Simulation summary

According to PBEsol on HSE06 geometries, a nearest-neighbor V_Ga–Te_As pair in zinc-blende AsGa [F-43m, #216] (charge 0, spin 1, about C3v symmetry, nucleus: As with 3 Ga at 2.44 to 2.46 Å, with the most spin, mean of 3 alike) (remark: the ground state is unsure; probably depends on the cell's size) has a ∫(ρ↑ − ρ↓) dV over the atom's Voronoi cell of 0.247 electrons.
According to r2SCAN, an O atom (bonded to 1 In, 1 Ga and 1 Zn at 1.90 to 2.10 Å) in a-InGaZnO (In:Ga:Zn = 1:4:1) (pristine, quenched model 8) (remark: such values missed their lab check; a learned potential made the glass) has a C_Q(¹⁷O) of 5.27 MHz and an EFG asymmetry parameter η of 0.85.